We ran rev-vdW-DF2 on the band of the scissor of SiH2 bonded to Cl and Ge (one mode per cell) at the reacting site after the step SiH3Cl(g) → SiH2Cl* + H* (at the two atoms of one dimer (bare Si and bare Ge)) on clean Si(001)-2×1 (2.4 nm² cell) (remark: the product may have lower forms) and found that its vibrational frequency in the harmonic approximation is 894 cm⁻¹.
We ran G0W0@ωB97X-D3(BJ)//ωB97X-D3(BJ) on gaseous Zr(NEtMe)2 (name: bis(ethylmethylamido)zirconium) (remark: not checked against measurements; a ground state's spin is unsure; spin-contaminated) and found that its negative of the energy of occupied level 7 relative to vacuum, counted from the highest, degenerate levels grouped is 12.6 eV, its negative of the energy of occupied level 8 relative to vacuum, counted from the highest, degenerate levels grouped is 13.2 eV, its negative of the energy of occupied level 9 relative to vacuum, counted from the highest, degenerate levels grouped is 14.0 eV, its negative of the energy of occupied level 10 relative to vacuum, counted from the highest, degenerate levels grouped is 14.6 eV, its negative of the energy of occupied level 11 relative to vacuum, counted from the highest, degenerate levels grouped is 14.7 eV and its negative of the energy of occupied level 12 relative to vacuum, counted from the highest, degenerate levels grouped is 15.1 eV.
When the reaction SiH(CH3)3* → Si(CH3)3* + H* on Mo(110) precovered with 5.3 Br per nm² (1.12 nm² cell) is calculated with rev-vdW-DF2 (remark: this method missed its lab check on clean surfaces' barriers; the layer rearranges into a higher form than its reference, and a lower one may exist; any barrier to entering the layer is left out), the energy of the activated complex relative to the reactant in the gas phase is -0.29 eV.
We ran HSE06 on r2SCAN geometries on a Ga atom (bonded to 4 O; 3.18 Å from the defect) at interstitial H (charge -1; as a hydroxyl; nearest metals Ga at 2.5 Å, Ga at 2.6 Å, Ga at 3.1 Å, Ga at 3.1 Å and Ga at 3.2 Å) in amorphous Ga2O3 (remark: such values missed their lab check; a learned potential made the glass; metals trap two of the electrons; includes a lasting rearrangement of the glass) and found that its ⁷¹Ga C_Q is 14.7 MHz.
When an O atom (bonded to 2 In and 1 Ga; 3.97 Å from the defect) at an O vacancy with one H 2.3 Å away (charge -1; as H on metal; the missing O was bonded to 3 In and 1 Ga; the metals nearest to the vacant site are Ga at 1.8 Å, In at 2.1 Å, In at 2.3 Å, In at 2.7 Å and Zn at 3.0 Å) in In-Ga-Zn oxide (amorphous, 3:1:2 metal atomic ratio) is calculated with r2SCAN (remark: not checked against measurements; a learned potential made the glass; the structure isn't a minimum in HSE06; it may ionize in a larger cell; metals trap two of the electrons, and in HSE06 such forms are almost never as stable as charge +1; without the cell's charged background, about 0.2 eV higher per unit of positive charge; with the core hole its sign may differ), the initial-state O 1s core-level shift (CLS) from the mean O binding energy in the defect-free film is -0.22 eV and the initial-state oxygen 1s core-electron binding energy minus that of the same atom without the defect is 0.07 eV.
When the gas-phase reaction SiCl(CH3)3 + CH3SH → SiCl(CH3)2(SCH3) + CH4 is calculated with PW6B95-D3(BJ)//ωB97X-D3(BJ), the ΔH_r(T = 298 K) is -64.2 kJ mol⁻¹.
When diffusion of the pair of substitutional C and a vacancy on N sites in bulk rock-salt TiN is calculated with r2SCAN (remark: not checked against measurements), the migration barrier E_m is 4.55 eV.
When rock salt ZnO with Si on 2.08% of the cation sites and compensating vacancies on 2.08% of the cation sites (stress-free, one quasi-random Zn46SiO48 cell) is calculated with LDA (remark: not checked against measurements), the cell parameter a is 4.205 Å.